{"compound": "beta-indium monoselenide", "space_group": "P63/mmc", "system": "uniaxial [1-100] strain of -1%", "method": "rVV10", "E_strain [meV/atom]": 0.433, "uniaxial tensile stress (negative in compression) [GPa]": -0.443}
{"compound": "Bi2CaO6", "space_group": "P-31m", "method": "MACE-MPA-0 (machine-learned potential)", "formation energy [eV/atom]": -1.51}
{"compound": "CaMnSi2O6", "space_group": "R-3", "system": "-3% uniaxial strain along [11-20], other dimensions held", "method": "r2SCAN", "remark": "without LO-TO splitting", "highest optical phonon frequency at Γ [cm⁻¹]": 1101}
{"compound": "alpha-Bi2SeO5", "system": "-0.8% biaxial strain parallel to (100)", "method": "RS-DDH", "calculated band gap [eV]": 4.51}
{"compound": "AlZnAsS", "space_group": "R3m", "method": "PBEsol+D3(BJ)", "remark": "without LO-TO splitting", "highest optical phonon frequency at Γ [cm⁻¹]": 422}
{"compound": "RbAsS2", "space_group": "Cc", "method": "optPBE-vdW", "volume [A^3/atom]": 32.2}
{"compound": "ordered SnS0.5Te1.5", "space_group": "P-3m1", "method": "r²SCAN+rVV10", "formation energy [eV/atom]": -0.08}
{"compound": "SnCdK2Br6", "space_group": "R3", "method": "AM05", "electron effective mass [mₑ]": 0.39}